Computed values

(NH$_{2}$ + H)/Si(100)-(2×1) with one pair on every dimer and all pairs oriented alike along the row, band of the antisymmetric Si-C stretch of CH3 bonded to Si (mixed with the rock of CH3 bonded to Si; 2 modes per cell) at the reacting site after the step N-H* + SiMe3(NMe2) → N-SiMe3* + HNMe2, slab model with a cell area of 1.2 nm²; rev-vdW-DF2 (remark: not checked against measurements; the product may have lower forms); surface-normal component of the infrared intensity per cell: 0.9 km/mol
(101) surface of α-cristobalite SiO$_{2}$ with 4.9 Q³ silanols/nm², band of the O-H stretch of hydrogen-bonded OH bonded to Si (the lower in wavenumber of 2 such; one mode per cell) at the reacting site after the step O-H* + SiPh(OMe)3 → O-SiPh(OMe)2* + MeOH, slab model with a cell area of 1.6 nm²; GGA-PBEsol (remark: not checked against measurements; the product may have lower forms); surface-normal component of the infrared intensity per cell: 360 km/mol